1. B12 Cu1 La4 Mn3 Si4 [C222], (010) surface plane: r2SCAN surface energy 1.74 J/m2